DFT results

PbMgI4 (P2/m) | HSE | calculated band gap 3.34 eV
LaIr3 (R-3m), (0001) surface, another cut | r²SCAN | surface energy 1.73 J/m2
Y6Bi17CrO36 (P1), (210) slab | r²SCAN | surface energy 0.51 J/m2
TaV2C (Cmcm), compare: mixture | PBEsol against the same mixture relaxed again | energy in PBEsol above the mixture of its competing phases 40 meV per atom
AgFe2Cl6 (C2) | r2SCAN+U+rVV10 (remark: the magnetic order is undecided) | net moment 0.11 μB/atom
CuSc17Ir6O36 (P1) | r²SCAN | bulk modulus 184 GPa
Cd2Si2As3P (C2), H interstitial defect | the study of a defect (r2SCAN, against HSE06's band edges) | defect's formation energy in mid-gap, under the growth that favours it 1.59 eV
Ca2Rh4PtB4 (Fmmm), (021) slab | r²SCAN | surface energy 1.85 J/m2